DFT results

Pd1 Sn1 Te4 (P21/c, monoclinic) was studied in PBEsol, where its average distance from Te to its 2 nearest neighbors equals 2.761 angstrom. Within PBEsol, Ag2 Ba1 S1 Se1 Sn1 Te2 (P1, triclinic) is found to have an average distance from Te to its 2 nearest neighbors of 2.718 angstrom.